* orthorhombic Ba2AlBiSb (space group Pmmn): r²SCAN+rVV10 magnitude of C_Q(Al) 7.90 MHz, highest zero-field quadrupole resonance frequency of the Al nuclei 2.20 MHz, Bi-site V_zz 51.6 ×10²¹ V/m², electric field gradient asymmetry η at the bismuth nucleus 0.20, magnitude of C_Q(Bi) 527 MHz, highest zero-field quadrupole resonance frequency of the Bi nuclei 87.5 MHz
* orthorhombic RbClO2 (space group Cmcm): DFT (r2SCAN) magnitude of C_Q(Cl) 97.8 MHz, highest zero-field quadrupole resonance frequency of the Cl nuclei 50.8 MHz, O-site V_zz 24.6 ×10²¹ V/m², electric field gradient asymmetry η at the oxygen nucleus 0.39, magnitude of C_Q(O) 15.2 MHz, highest zero-field quadrupole resonance frequency of the O nuclei 4.44 MHz
* orthorhombic NaLiZnP2O7 (space group C2221): DFT (r2SCAN) magnitude of C_Q(Li) 0.093 MHz, highest zero-field quadrupole resonance frequency of the Li nuclei 0.047 MHz, Zn-site V_zz -0.63 ×10²¹ V/m², electric field gradient asymmetry η at the zinc nucleus 0.52, magnitude of C_Q(Zn) 1.85 MHz, highest zero-field quadrupole resonance frequency of the Zn nuclei 0.530 MHz
* orthorhombic Sc2Pt4AlGe (space group Amm2): DFT (r2SCAN) magnitude of C_Q(Ge) 31.4 MHz, highest zero-field quadrupole resonance frequency of the Ge nuclei 5.18 MHz
* tetragonal Sc2MgRuC (space group P4/mmm): DFT (r2SCAN) magnitude of C_Q(Mg) 3.58 MHz, highest zero-field quadrupole resonance frequency of the Mg nuclei 1.07 MHz, Ru-site V_zz -19.2 ×10²¹ V/m², electric field gradient asymmetry η at the ruthenium nucleus 0.00, magnitude of C_Q(Ru) 214 MHz, highest zero-field quadrupole resonance frequency of the Ru nuclei 64.2 MHz
* tetragonal Nb8Co2PdSb4 (space group I-42m): DFT (r2SCAN) magnitude of C_Q(Co) 8.93 MHz, highest zero-field quadrupole resonance frequency of the Co nuclei 1.81 MHz, Pd-site V_zz -0.75 ×10²¹ V/m², electric field gradient asymmetry η at the palladium nucleus 0.05, magnitude of C_Q(Pd) 12.0 MHz, highest zero-field quadrupole resonance frequency of the Pd nuclei 3.61 MHz
* tetragonal NiRuSn4 (space group I4/mcm): DFT (r2SCAN) magnitude of C_Q(Ru) 31.4 MHz, highest zero-field quadrupole resonance frequency of the Ru nuclei 9.43 MHz, Sn-site V_zz -9.22 ×10²¹ V/m², electric field gradient asymmetry η at the tin nucleus 0.76
* orthorhombic Al2GeO5 (space group Cmcm): DFT (r2SCAN) magnitude of C_Q(Ge) 24.7 MHz, highest zero-field quadrupole resonance frequency of the Ge nuclei 4.05 MHz